Calculated properties

r2SCAN predicts that vanadium at a substitutional site in hafnium (Hf) (P6_3/mmc, #194) has a V site moment, m(V) of 2.25 Bohr magnetons, a defect relaxation volume of -5.9 Å3 and a d_min(V-Hf) of 2.99 angstrom. r2SCAN gives V on Ta's site in Ta2AlC (P63/mmc) a V site moment, m(V) of 0 Bohr magnetons, a defect relaxation volume of -4.1 Å3 and a d_min(V-C) of 2.07 angstrom.